Q: What does r2SCAN+D4, at 0 K, by one route give for δ-AlHO2 (space group Pmn2_1, no. 31)?
A: The spontaneous electric polarisation (Ps) is 22.0 μC/cm².

Task: estimate the r2SCAN+rVV10, at 0 K, by one route result for Ge5Sb2Se8 (space group Cm, no. 8).
Answer: spontaneous electric polarisation (Ps) 50.4 μC/cm²

Task: estimate the r2SCAN+rVV10, at 0 K, by one route result for CsScSnSe4 (cesium scandium tin selenide) (space group Pm, no. 6).
Answer: spontaneous electric polarisation (Ps) 6.5 μC/cm²

Task: estimate the r2SCAN+rVV10, at 0 K, by one route result for WSCl4 (space group P-1).
Answer: spontaneous electric polarisation (Ps) 0.0 μC/cm²

Task: estimate the r2SCAN, at 0 K, by one route result for BiNbO4 (bismuth niobium oxide) (space group C2, no. 5).
Answer: spontaneous electric polarisation (Ps) 115.7 μC/cm²

Task: estimate the optB88-vdW, at 0 K, by one route result for Ge2PbSe3 (space group Cmc2_1, no. 36).
Answer: spontaneous electric polarisation (Ps) 56.1 μC/cm²

Q: What does r2SCAN+rVV10, at 0 K, by one route give for NbO2Br (space group Ama2)?
A: The spontaneous electric polarisation (Ps) is 35.4 μC/cm².

Task: estimate the r2SCAN+rVV10, at 0 K, by one route result for H2O (space group Pca2_1, no. 29).
Answer: spontaneous electric polarisation (Ps) 39.9 μC/cm²

Task: estimate the r2SCAN+rVV10, at 0 K, by one route result for CsGeLaTe4 (space group P2_1, no. 4).
Answer: spontaneous electric polarisation (Ps) 8.3 μC/cm²